Simulation summary

* Pb2ZnHgTe4 in P2/m: r2SCAN energy of formation -0.28 eV per atom